First-principles data

1. Sr$_{2}$Mg$_{2}$Ga (C2/c): r²SCAN stiffness coefficient c$_{46}$ -0.8 GPa
2. Sc$_{2}$RuRh (Fm$\bar{3}$m): r²SCAN R(450 nm) 37 %, R(550 nm) 39 %, R(633 nm) 50 %, R(650 nm) 53 %
3. MgCuAu4Zn2 (R-3m): r²SCAN size of the Zn NMR quadrupolar coupling C$_{Q}$ 0.798 MHz, position of the highest-frequency peak in the zinc NQR spectrum 0.239 MHz
4. ordered Cd$_{0.5}$Zn$_{0.5}$Te (R3m): r2SCAN+rVV10 electron band mass 0.12 m_e
5. Y$_{3}$Pt$_{2}$AuZn$_{3}$ (P$\bar{6}$2m): r²SCAN plasma frequency 4.08 eV, v$_{F}$,rms 4.47 ×10⁵ m/s, interconnect figure of merit ρλ 14.3 ×10⁻¹⁶ Ω m², minimum plasma energy ħω_p 3.24 eV, highest plasma frequency ω$_{p}$ in any direction 5.38 eV, resistivity × MFP along the best axis 8.68 ×10⁻¹⁶ Ω m²
6. Sr$_{3}$Ir$_{2}$As$_{4}$ (C2/m): r²SCAN Ir 5d electron count per atom (filled states) 8.0, iridium 5d band centre (filled states only, Fermi level at zero) -3.33 eV, As 4s electron count per atom (filled states) 1.7, arsenic 4s band centre (filled states only, Fermi level at zero) -11.26 eV, As 4p electron count per atom (filled states) 4.0, arsenic 4p band centre (filled states only, Fermi level at zero) -3.24 eV
7. YZrFe10 (Pmmm): r²SCAN mean Bader effective charge Q$_{B}$ of Y 1.65 e, mean Bader effective charge Q$_{B}$ of Zr 1.61 e, mean Bader effective charge Q$_{B}$ of Fe -0.33 e
8. LiZn13 (Fm-3c): r²SCAN CIE 1976 lightness 87, a* value 1, CIE b* -2, C*$_{ab}$ 2
9. RaAu$_{2}$F$_{12}$ (P$\bar{4}$m2): r2SCAN+rVV10 electron DOS mass m$_{de}$ 2.1 m_e, electron effective density of states (Nc) at room temperature 7.8e+19 cm^-3, energy separation to the next conduction band 0.00 eV, m$_{h}$* 3.9 m_e, hole DOS mass m$_{dh}$ 12 m_e, N$_{v}$ at room temperature 1.1e+21 cm^-3
10. CeAuBr$_{6}$ (C2/m): r2SCAN+rVV10 minimum Au–Br interatomic distance 2.58 angstrom, minimum Ce–Br interatomic distance 2.71 angstrom
11. Rb4Sm3BiS8 (R-3m): r2SCAN+rVV10 energy above the convex hull 0.0 meV/atom, theoretical density 4.63 g/cm3
12. Fe$_{2}$MnAl (P4mm): r²SCAN CIE 1976 lightness 79, a* value -1, CIE b* 2, C*$_{ab}$ 2
13. MgCoAl$_{4}$ (Pmma): r²SCAN Fermi-level density of states 0.24 per eV per atom
14. wurtzite ZnSe (P6$_{3}$mc): GW (G₀W₀@r2SCAN) calculated minimum direct band gap 2.78 eV, QP renormalization factor Z$_{VBM}$ 0.79, quasiparticle renormalization factor Z at the CBM 0.81, calculated E$_{gap}$ with SO coupling 2.66 eV, calculated min. direct gap (incl. SOC) 2.66 eV; vs experiment: band gap = 2.8 eV (wurtzite), band gap = 2.83 eV (wurtzite)
15. PtGaO2 (R-3m): r²SCAN bulk elastic modulus 220 GPa
16. OsCl4 (Cmmm), 189Os Mössbauer spectrum: r2SCAN+rVV10 isomer shift δ at the Os site referred to the iridium-189 source 0.84 mm/s
17. SrPtAgAl5 (Imm2): r²SCAN real part ε$_{1}$ of the complex permittivity for 633 nm light 1.3, imaginary relative permittivity (2nk) at 633 nm 22
18. NiPtAl$_{2}$ (P4/mmm): r²SCAN average Bader volume of Ni 15.9 Å^3, average Bader volume of Pt 25.7 Å^3, average Bader volume of Al 5.6 Å^3
19. Ag$_{2}$CuAlO$_{4}$ (P2/m): r2SCAN+U cell volume per atom 11.3 A^3/atom
20. rhodarsenide (Rh$_{2}$As): r²SCAN Fermi-level DOS projected onto Rh 4d orbitals (per eV per Rh atom) 0.85, Fermi-level DOS projected onto As 4s orbitals (per eV per As atom) 0.035, Fermi-level DOS projected onto As 4p orbitals (per eV per As atom) 0.20
21. Ta$_{4}$Ni$_{3}$S$_{16}$ (C2/m): r2SCAN+rVV10 N(E$_{F}$) including spin-orbit coupling 0.17 per eV per atom, cohesion energy calculated with SO coupling 4.90 eV per atom
22. LaFeCoAs$_{2}$ (I$\bar{4}$m2): r²SCAN minimum Co–As interatomic distance 2.37 angstrom, minimum Fe–As interatomic distance 2.37 angstrom, minimum La–As interatomic distance 3.24 angstrom
23. ZrTa$_{4}$Ir$_{5}$ (P4/mmm): r²SCAN λ$_{dip}$ (reflectance) 730 nm, minimum reflectance of the dip 38 %
24. Ca4PtGa3 (Pmm2): r²SCAN real part ε$_{1}$ of the complex permittivity for 633 nm light -4.9, imaginary relative permittivity (2nk) at 633 nm 13
25. Ba$_{2}$InTiS$_{5}$ (Cmc2$_{1}$): r2SCAN+rVV10 electric field gradient V$_{zz}$ at In 10.5 ×10²¹ V/m², (V$_{xx}$ − V$_{yy}$)/V$_{zz}$ at the In site 0.73, size of the In NMR quadrupolar coupling C$_{Q}$ 196 MHz, position of the highest-frequency peak in the indium NQR spectrum 31.2 MHz, electric field gradient V$_{zz}$ at Ti 6.15 ×10²¹ V/m², (V$_{xx}$ − V$_{yy}$)/V$_{zz}$ at the Ti site 0.11
26. Co$_{2}$(OH)$_{3}$Cl (C2/m): r2SCAN+U m$_{h}$* (∥ b) 1.4 m_e, hole effective mass at 4 degrees from the crystallographic a direction 3.0 m_e, hole effective mass m$_{h}$* at 4° from the (001) normal 3.8 m_e
27. Mo (Im$\bar{3}$m): r²SCAN real part ε$_{1}$ of the complex permittivity for 633 nm light 3.9, imaginary relative permittivity (2nk) at 633 nm 33
28. CoPd$_{3}$ (P4/mmm): r2SCAN+SOC local orbital moment on Co for spin quantisation along the c axis 0.110 μ_B, Co orbital magnetic moment (spin quantization axis along a) 0.086 μ_B
29. YCm$_{5}$N$_{6}$ (C2/m): r²SCAN average Bader volume of Y 13.3 Å^3, average Bader volume of Cm 17.6 Å^3, average Bader volume of N 14.6 Å^3
30. Ca$_{2}$LaAg (P4mm): r²SCAN (remark: metallic, and in good metals electrons carry most of the heat) Pugh's ductility index (B/G) 1.77, longitudinal speed of sound 3.39 km s⁻¹, transverse speed of sound 1.92 km s⁻¹, v$_{m}$ 2.14 km s⁻¹, Debye temperature T$_{D}$ 196 K, glass limit of κ$_{lat}$ 0.38 W m-1 K-1
31. BaRh$_{4}$Sb$_{2}$O$_{12}$ (I4/m): r²SCAN hydrostatic pressure coefficient of the energy gap 10.4 meV/GPa, calculated change in band gap per unit volumetric strain -1.45 eV, calculated direct-gap volume deformation potential a$_{V}$ -2.03 eV, bulk modulus B 139 GPa
32. YMnSi2 (P21/m): r²SCAN (remark: metallic, and in good metals electrons carry most of the heat) Pugh's ductility index (B/G) 1.43, longitudinal speed of sound 6.32 km s⁻¹, transverse speed of sound 3.80 km s⁻¹, v$_{m}$ 4.20 km s⁻¹, Debye temperature T$_{D}$ 483 K, glass limit of κ$_{lat}$ 1.2 W m-1 K-1